DFT results

Compound  Case  Method  Remark  Result
Ga- and Ta-codoped o-Hf0.5Zr0.5O2 (Pca2₁), Ga at 12.5% and Ta at 12.5% of the cation sublattice  zero external stress, single Hf12Zr12Ga4Ta4O64 SQS cell, concerted ferroelectric switching via tetragonal geometry  HSE06 on r2SCAN+rVV10 geometries  the tetragonal structure is distorted  theoretical band gap (at the transition state) 5.34 eV
polar orthorhombic (Pca21) Hf0.5Zr0.5O2  (011) film, -1% epitaxial strain, one Hf16Zr16O64 SQS supercell  r2SCAN+rVV10  not checked against measurements  theoretical band gap 4.59 eV
Si-substituted anatase TiO2 (1 Si on Ti sites per 8 formula units)  (101) film coherently strained by -2% in plane, Cm space group  r2SCAN+rVV10  not checked against measurements  theoretical band gap 2.26 eV
wurtzite AlN with Mg on 8.33% of the cation sites and Zr on 8.33% of the cation sites  (0001) film at -3% biaxial strain, one quasi-random Al40Mg4Zr4N48 cell  DFT-PBEsol  the same calculation in HSE06 missed its lab check  theoretical band gap (counting any defect levels) 2.57 eV
5-layer stack of WS2 in AbA BcB AbA BcB CaC stacking  stacking sequence read from the bottom up, capital letters denote anions  DFT (LDA)  not checked against measurements  theoretical band gap 0.96 eV
antipolar Pbca phase of Hf0.5Zr0.5O2 with 6.25% of the cations replaced by La, another 6.25% by Sc and 3.12% of the O atoms removed for charge compensation  zero external stress, random alloy modelled by one Hf14Zr14La2Sc2O62 SQS  DFT (LDA)  not checked against measurements  theoretical band gap (counting any defect levels) 3.56 eV
perovskite GdScO3  (001) film at +3% biaxial strain, space group Cc  HSE06 on r2SCAN+rVV10 geometries  not checked against measurements; 4f levels left out  theoretical band gap 5.94 eV
rock-salt MgO supercell with 2 of its 16 Mg atoms replaced by Be  (111)-oriented film epitaxially constrained to the VN lattice, one special quasirandom structure, space group P1  DFT-PBEsol  not checked against measurements  theoretical band gap 4.83 eV
antipolar orthorhombic (Pbca) HfO2 with Ce on 25% of the cation sites  stress-free, one quasi-random Hf24Ce8O64 cell  HSE06 on r2SCAN+rVV10 geometries  not checked against measurements  theoretical band gap (counting any defect levels) 3.85 eV
Y-doped SrTiO3 perovskite with 1 Y on Ti sites and 1 interstitial hydrogen per 4 f.u.  lowest-energy configuration found, zero stress, space group P1  HSE06 on r2SCAN+rVV10 geometries  not checked against measurements  theoretical band gap 3.55 eV
anatase TiO2 with 1 Al for Ti and 1 P for Ti in 8 formula units  lowest arrangement found, stress-free, space group P1  DD-PBE0 on r2SCAN+rVV10 geometries  not checked against measurements  theoretical band gap 3.77 eV
Ruddlesden-Popper Sr3Ti2O7 with 1 Al for Ti and 1 Nb for Ti in 2 formula units  lowest arrangement found, stress-free, space group Amm2  DD-PBE0 on r2SCAN+rVV10 geometries  not checked against measurements  theoretical band gap 3.74 eV